Computed values

GaAl2PAs2 (P3m1), (0001) in-plane biaxial strain of +0.75% | DFT-PBE | lattice constant a 4.033 Å | lattice constant c 9.767 Å | density 3.676 g/cm³ | mean distance to the nearest neighbour 2.438 Å | shortest distance from As to its first shell of neighbours 2.471 Å | longest distance from As to its first shell of neighbours 2.489 Å
BaSb2 (P21/m) | DFT-PBEsol (remark: doubtful) | density of states within about 0.2 eV of the Fermi level 0.141 states/eV per atom